Calculated properties

crystal, system, method, remark, result
aqueous Si-Si cleavage reaction between HF and the SiH2(OH)-SiH2OH cluster model of silicon, "1 M etchant, 3 more waters treated explicitly, associative channel", LC-ωPBE-D3(BJ)/SMD//B3LYP-D4, this method missed its lab check, maximum Gibbs energy rise from the reactants or any minimum to a later transition state at 25 °C 86.2 kJ mol⁻¹; log10 of the Eyring rate constant per bond (s⁻¹) at 25 °C and 1 M etchant -2.3
Sn–O bond cleavage in Sn(OH)2F-OSn(OH)3 (a cluster model of SnO2) by OH⁻ in aqueous solution, "1 M etchant, +3 explicit H2O, hydrolytic cleavage", ωB97M-V/SMD//B3LYP-D4, "this method missed its lab check; the metal has fewer neighbors than in many solids, so may react far more easily than its film; the metal may hold too few waters; ωB97M-V's barriers on metals are below measured ones; forms with a further bridge, which can be much lower, were left out", maximum Gibbs energy rise from the reactants or any minimum to a later transition state at 25 °C 48.0 kJ mol⁻¹; log10 of the Eyring rate constant per bond (s⁻¹) at 25 °C and 1 M etchant 4.4
aqueous-phase Si–C bond cleavage by H2O in a SiF3-CH3 cluster model of low-k organosilicate glass, "1 further explicit water, in pure water, associative path", PBE0-D3(BJ)/SMD//B3LYP-D4, this method missed its lab check; a lower path may exist, maximum Gibbs energy rise from the reactants or any minimum to a later transition state at 25 °C 179.6 kJ mol⁻¹; per-bond log10 TST rate (rate in s⁻¹) in water alone at T = 25 °C -18.7
"aqueous cleavage of the Si-C bond of SiF-CH2 at a corner of the cage Si4(CH2)6, whose other corners bear H (a cluster model of SiC) by water", "+3 explicit H2O, pure H2O, associative, not the lowest path found", LC-ωPBE-D3(BJ)/SMD//B3LYP-D4, this method missed its lab check, maximum Gibbs energy rise from the reactants or any minimum to a later transition state at 25 °C 203.4 kJ mol⁻¹